Fe2Pd8Ag(100) surface [C2/m, No. 12], 13.2 Å film by HSE (remark: doubtful: the result may have an error that comes from the set-up or the analysis) => highest spin moment of any atom 3.822 μ_B
Mg2Zn4S5Se [Cm, No. 8] by HSE => computed largest E_g near the Fermi energy 3.228 eV, computed HOMO-LUMO energy gap ΔE_HL 3.228 eV
V, (111)-cut slab, about 8 Å thick, with Ta for the outermost V by GGA-PBEsol => mean density of states in a window of roughly ±0.2 eV centred on E_F 1.490 states/eV per atom
RbMgIrCl6 [P312] by HSEsol+SOC (remark: doubtful) => electron effective mass 4.83 m0
LiZr3 [I4/mmm] by HISS => mean density of states in a window of roughly ±0.4 eV centred on E_F 0.909 states/eV per atom
MoTlOI4 [C2, No. 5], 2D sheet, 3 layers by rVV10 (remark: not the ground state) => work function φ 5.40 eV
Ta2W2MoSi10 [Fmm2, No. 42], V_Si⁰ (next to 3 Mo, 5 Si, 1 Ta and 1 W), 45-atom cell by HSE => mean density of states in a window of roughly ±0.4 eV centred on E_F 0.208 states/eV per atom
MgRhZn [I4mm, No. 107], Cd_Mg, 1 in 9 by WC => mean density of states in a window of roughly ±0.4 eV centred on E_F 0.297 states/eV per atom
In3AlGaP5 [C2221, No. 20] by DFT-LDA (remark: doubtful: it includes the strain energy of another functional's geometry) => mixing energy relative to In3Ga2P5 and In3Al2P5 in the I-4m2 structure 0.903 meV atom⁻¹
Sr2Ag3Zn [Fmmm, No. 69], Na_Sr (next to 8 Ag and 4 Zn), 1 in 12 by BEEF-vdW => mean density of states in a window of roughly ±0.4 eV centred on E_F 0.484 states/eV per atom
LuScNi2Ga4 [Amm2, No. 38] by HSE => heat of formation -0.71 eV atom⁻¹
Sc2ZnGa [P4/mmm, No. 123], Al_Ga, 1 in 8 by GGA-PBEsol => substitution energy 0.42 eV
Mg3IrZn8 [Cm, No. 8], C_i⁰, 36-atom cell, from the pure elements by PET-MAD-S 1.6 (machine-learned potential) => energy of formation 2.81 eV
Zr2PdNiCu2In2 [P-4m2, No. 115], Ag_Ni, 1 in 4 by optPBE-vdW => mean density of states in a window of roughly ±0.4 eV centred on E_F 0.385 states/eV per atom
HfMoSn2Se8 [C2/m, No. 12] by r²SCAN (remark: not the ground state; doubtful: it includes the strain energy of another functional's geometry) => heat of formation -0.66 eV atom⁻¹
PdNi2B(001) surface [Cmcm, No. 63], 13.3 Å film by GGA-PBEsol => work function φ 4.31 eV
ZrPbO4(110) surface [I41/a, No. 88], 3.7 Å film by r2SCAN+rVV10 => surface energy γ 1.20 J m-2
Ti5Te [Cmmm, No. 65], V_Ti⁰ (site 3 of 3), 36-atom cell by HSE => mean density of states in a window of roughly ±0.4 eV centred on E_F 0.778 states/eV per atom
RbCuTe3(001) surface [C2/c, No. 15], 15.4 Å film by HSE => mean density of states in a window of roughly ±0.2 eV centred on E_F 0.279 states/eV per atom
MgAg2SnSe4 [I-42m, No. 121] by PBEsol+D3 => heat of formation -0.43 eV atom⁻¹
MgZrAu6 [C2/m, No. 12], V_Au⁰ (next to 8 Au, 2 Mg and 2 Zr), 32-atom cell, from the pure elements by TM (remark: doubtful: it includes the strain energy of another functional's geometry) => energy of formation 1.60 eV
La8RuIrPt2 [P2/m, No. 10], V_Pt⁰, 24-atom cell, from the pure elements by r2SCAN+SOC (remark: doubtful: it includes the strain energy of another functional's geometry) => energy of formation 2.79 eV
Nb2S3 [C2/m, No. 12] by DFT-LDA => computed bandgap 0.00 eV
InGa2Te4 [I-42m, No. 121] by vdW-DF3-opt1 => mean density of states in a window of roughly ±0.2 eV centred on E_F 0.360 states/eV per atom